DFT results

formula  case  method  remark  O 1s CLS in the initial-state approximation, relative to the substrate peak [eV]
(101) surface of α-cristobalite SiO$_2$ with a single-silanol density of 4.9 nm⁻²  O atom (in C13H17HfO4; bonded to C and O; one of 2 alike) of the adsorbed product of the step O-Hf(MeCp)2(OMe)* + O3 → O-Hf(MeCp)(OMe)(MeCpO3)* (earlier: Hf(MeCp)2Me(OMe) binds at O-H and loses Me as CH4), adsorption density 0.61 nm⁻²  r2SCAN ΔSCF on r2SCAN+rVV10 geometries  its lab check passed, but had no case like this; the product may have lower forms  1.70